Calculated properties

a model fitted to full electron-phonon transport (PBEsol, on bands fitted to HSE06's, with spin-orbit coupling) gives PbZnKRb (P2₁/m, no. 11) (carriers: electrons) a highest direction-averaged electron power factor (PF), modelled by a fit to full matrix elements of 8.3 μW/(cm K²). a model fitted to full electron-phonon transport (PBEsol, on bands fitted to HSE06's) gives NbNaS₂ (P6₃/mmc, no. 194) (carriers: electrons) a highest direction-averaged electron power factor (PF), modelled by a fit to full matrix elements of 38 μW/(cm K²). a model fitted to full electron-phonon transport (PBEsol, on bands fitted to HSE06's) gives CsYO2 (R-3m) (carriers: electrons) a highest direction-averaged electron power factor (PF), modelled by a fit to full matrix elements of 13 μW/(cm K²). a model fitted to full electron-phonon transport (PBEsol, on bands fitted to HSE06's) gives CdGeO₃ ilmenite (R3̄, no. 148) (carriers: electrons) a highest direction-averaged electron power factor (PF), modelled by a fit to full matrix elements of 4.2 μW/(cm K²). a model fitted to full electron-phonon transport (PBEsol, on bands fitted to HSE06's) gives Hg₅As₂I₄ (I4̄, no. 82) (carriers: electrons) a highest direction-averaged electron power factor (PF), modelled by a fit to full matrix elements of 4.8 μW/(cm K²).